Calculated properties

Within DFT-r2SCAN, indium orthotantalate (space group Cmcm, orthorhombic) is found to have a compression modulus of 76 GPa. As measured, InTaO4 (wolframite, P2/c) has a bulk modulus of 179 GPa.
CuAlSeS (space group I2₁2₁2₁, orthorhombic) was studied in r2SCAN+rVV10, where its compression modulus equals 83 GPa.
Within r2SCAN+U, CdMn₁₅O₄F₂₄ (space group Cm, monoclinic) is found to have a compression modulus of 110 GPa.
V₂W₄Mo₃ (space group P3̄m1, trigonal) was studied in DFT-r2SCAN, where its compression modulus equals 279 GPa.